A surface N atom (bonded to 2 H and Hf, and to N of the adsorbate; 1.1 Å above the adsorbate-free surface's top heavy atom) beside reacted NF3 (split into F2N (on N) and F (on Hf)) on aminated m-HfO2(001) (3.8 μ-NH2 nm⁻², 3.8 μ-OH nm⁻²) (at a coverage of 0.95/nm²) was studied in PBEsol ΔSCF on r²SCAN+rVV10 geometries (remark: its lab check passed, but had no case like this; the surface is metastable, as it has a lower form; other products may be lower), where its N 1s binding energy (referenced to the vacuum level of the adsorbate-free surface, calibrated to one measured line) equals 406.07 eV.
A Ga atom (bonded to 4 O; to 5 O without the defect; 3.77 Å from the defect) at an O vacancy (charge 0; the missing O was bonded to 3 Ga; nearest metals Ga at 1.5 Å, Ga at 1.8 Å, Ga at 2.4 Å, Zn at 3.2 Å and Ga at 3.5 Å) in amorphous ternary oxide containing gallium and zinc in a mole ratio of 5 to 1 was studied in HSE06 on r²SCAN geometries (remark: such values missed their lab check; a learned potential made the glass), where its ⁷¹Ga quadrupolar coupling constant C_Q equals 23.8 MHz.
Pd diffusion along the coincidence interface of Cu(111) with N-terminated TiN(111) (matched at 4:3 surface cells, rotated by 30°, TiN strained by -2.4% and -2.4%) was studied in PBEsol (remark: the same calculation in r2SCAN missed its lab check; an idealized interface), where its energy of substitutional Pd above the most favourable Pd configuration there equals 0.00 eV and its ΔE(Pd_Cu–V_Cu) vs. the lowest-energy Pd configuration there equals 0.42 eV.
An In atom (bonded to 5 O; 3.73 Å from the defect) at an O vacancy holding one H (charge -1; as H on metal; the missing O was bonded to 2 In and 1 Ga; nearest metals Ga at 1.5 Å, In at 1.8 Å, In at 2.3 Å, Ga at 3.0 Å and Ga at 3.3 Å) in amorphous ternary oxide containing indium and gallium in a mole ratio of 1 to 1 was studied in HSE06 on r²SCAN geometries (remark: such values missed their lab check, which had only other elements; a learned potential made the glass; it may ionize in a larger cell; metals trap two of the electrons, and in HSE06 such forms are almost never as stable as charge +1), where its C_Q(¹¹⁵In) equals 245 MHz.